DFT results

methyl-terminated amorphous SiO2 with residual OH (2.8 Si-CH3 and 1.4 OH per nm²), a model of SiOCH, reaction O-H* + SiMe2(nBu)(NMe2) → O-SiMe2(nBu)* + HNMe2 (SiMe2(nBu)(NMe2) = butyl(dimethylamino)dimethylsilane), A = 1.45 nm², P = 10 Pa by transition-state theory on ωB97M-V//r2SCAN+rVV10 (remark: r2SCAN+rVV10 missed its lab check on sticking probabilities; one patch of a glass that a learned potential made; the slab may have a lower form) => base-10 logarithm of the per-site net rate in s⁻¹ at 150 °C, assuming no competing reactions 1.2, base-10 logarithm of the per-site net rate in s⁻¹ at 250 °C, assuming no competing reactions 0.2, base-10 logarithm of the per-site net rate in s⁻¹ at 350 °C, assuming no competing reactions -0.4, base-10 logarithm of the per-site net rate in s⁻¹ at 450 °C, assuming no competing reactions -0.8
bixbyite indium oxide (Ia-3), H interstitial adjacent to an O self-interstitial, lowest-energy configuration for each charge state by DD-r2SCAN (remark: not checked against measurements) => transition level ε(1-/1+) measured from the VBM 2.30 eV, pressure dependence of the (+1/-1) level above E_V, d(E_T − E_V)/dP 1 meV/GPa, linear pressure coefficient of E_CBM − ε(+1/-1) 34 meV/GPa
gas-phase dissociative ionization e⁻ + c-C3H6 → C3H5 (SMILES [CH]1CC1) + H⁺ + 2 e⁻, parent molecule: cyclopropane by CCSD(T)//ωB97X-D3(BJ) => thermochemical onset at 0 K 18.22 eV
methanol adsorbed on clean Ru(0001), adsorbed as the whole molecule, 0.99 per square nanometre by r2SCAN+rVV10 (remark: this method missed its lab check) => E_ads (negative for stable adsorption) -0.91 eV
clean (100)-oriented TiN surface, surface Ti atom (bonded to H and 5 N; 0.1 Å below the adsorbate-free surface's top heavy atom; one of 4 alike) beside reacted trisilylamine (rearranged), coverage 0.86 × 10¹⁴ cm⁻² by r2SCAN+rVV10 (remark: other products may be lower) => titanium–hydrogen bond length 1.95 Å, min. Ti-N bond distance 2.01 Å, maximum Ti–N bond length 2.24 Å
rock salt Al0.67Sc0.33N with Be on 12.5% of the cation sites and compensating vacancies on 4.17% of the N sites, stress-free, one quasi-random Al26Sc16Be6N46 cell by r2SCAN+rVV10 (remark: not checked against measurements) => lattice parameter a 4.227 Å
La2O3 (lanthanum oxide) (P-3m1), A-type structure, in shear on (10-11) along [-12-10], other stresses relaxed by DFT-r2SCAN (remark: the indices depend on the axes' setting, which may be turned 180° about c from the usual one) => normal strain ε_n across the shear plane at γ = 21% 0.8 %, normal strain ε_n across the shear plane at γ = 24.5% 1.3 %, normal strain ε_n across the shear plane at γ = 28% 1.9 %, normal strain ε_n across the shear plane at γ = 31.5% 2.6 %, normal strain ε_n across the shear plane at γ = 35% 3.5 %
AsF5 (solid), P63/mmc phase, molecular solid, 2 formula units in each primitive cell by rev-vdW-DF2 (remark: this method missed its lab check on differences between like compounds; melting and decomposition are ignored; this functional's sublimation energies depend on the pseudopotentials) => common logarithm of the equilibrium vapor pressure in Pa at -175 °C -4.3, common logarithm of the equilibrium vapor pressure in Pa at -125 °C 1.6, common logarithm of the equilibrium vapor pressure in Pa at -75 °C 4.4, common logarithm of the equilibrium vapor pressure in Pa at 25 °C 7.1, sublimation temperature at 1 Torr vapor pressure 156 K
oxygen vacancy near the a-HfO2/a-InGaZn4O7 interface, 1.8 Å into the amorphous HfO2 from interface 2, total charge +2, reaction: H in the O vacancy + H on a nearby anion → the vacancy + H2 by HISS + transition-state theory with a kT/h prefactor (remark: one path at one site in one model; not checked against measurements) => lg(k_f/s⁻¹), ZPE-corrected, at 125 °C -0.7, lg(k_f/s⁻¹), ZPE-corrected, at 400 °C 5.1
the aqueous cleavage of the Si-O bond of Si(OSiH3)F2-OSiH3 (a cluster model of SiO2) by H2SO4, 3 further explicit waters, etchant at 1 mol/L, its parts already together, associative path by PBE0-D3(BJ)/SMD//B3LYP-D4 (remark: this method missed its lab check) => overall free-energy barrier ΔG‡ (25 °C, largest climb from the reactants or any earlier minimum) 73.5 kJ/mol, log10(k_Eyring/s⁻¹) per bond at 25 °C with 1 mol/L pre-associated etchant -0.1
CoSi2 (Fm-3m), free-standing 0.71 nm thick (100) film, 5 atomic layers, both faces Si-terminated, with 7.1 F atoms/nm² adsorbed in an ordered layer on the top face, 300 K, current along [011] by RPBE on rescaled r2SCAN geometries (remark: not checked against measurements) => ballistic Landauer conductance per unit width at μ − E_F = -0.2 eV 7.38 G₀/nm, ballistic Landauer conductance per unit width at μ − E_F = -0.1 eV 6.99 G₀/nm, ballistic Landauer conductance per unit width at μ − E_F = +0.1 eV 7.65 G₀/nm, ballistic Landauer conductance per unit width at μ − E_F = +0.2 eV 7.26 G₀/nm
gas-phase ion-pair formation e⁻ + InH(OEt) → InH⁻ + OEt⁺ (rearranged) + e⁻ by PBE0-D3(BJ)//ωB97X-D3(BJ) (remark: not checked against measurements) => thermochemical onset at 0 K 7.76 eV
interstitial H in amorphous In-Ga-Zn-O with an In:Ga:Zn atomic ratio of 2:3:1, in charge state -1, bonded as H–O(In)2 with O–In distances 2.21, 2.30 Å, next O 2.7 Å from H by DFT-r2SCAN (remark: a learned potential made the glass; this method's wavenumbers just missed their lab check) => harmonic ν(O-H) 3689 cm^-1, O–H bond distance 0.970 Å, QTAIM charge of H 0.56 e
a-InGaZnO (In:Ga:Zn = 3:1:1), O atom (bonded to 2 In, 1 Ga and 1 Zn at 1.85 to 2.23 Å), pristine, quenched model 2 by HSE06 on r2SCAN geometries (remark: such values missed their lab check; a learned potential made the glass) => C_Q(¹⁷O) 3.04 MHz
Ni2NbSn (Fm-3m), r2SCAN structure by DFT-PBEsol (remark: the lattice has imaginary phonons at 295 K in one or more functionals) => product of bulk resistivity and electron mean free path, ρ₀λ, for constant mean free path 11.1 ×10⁻¹⁶ Ω m²
polar Pca2₁ HfO2 containing Mg on 3.12% of cation sites together with compensating O-site vacancies on 1.56% of O sites, (111) film biaxially strained by 0%, one Hf31MgO63 SQS, P reversal in 32 f.u., lowest path found, path unconstrained by DFT (LDA) (remark: not checked against measurements) => polarization reversal barrier 45.7 meV per formula unit